Task: estimate the learned potential, on a structure that it relaxed and DFT didn't result for the K2Fe4O7 (10-10) surface in P-31m (slab: large).
Answer: adsorption energy of H by a learned potential, on a structure that it relaxed and DFT didn't -0.67 eV

Task: estimate the learned potential, on a structure that it relaxed and DFT didn't result for the Heusler Co2FeSn (110) surface in Fm-3m (slab: large).
Answer: adsorption energy of H by a learned potential, on a structure that it relaxed and DFT didn't -0.69 eV, adsorption energy of Cl by a learned potential, on a structure that it relaxed and DFT didn't -1.74 eV and adsorption energy of H less that of Cl by a learned potential, on a structure that it relaxed and DFT didn't 1.05 eV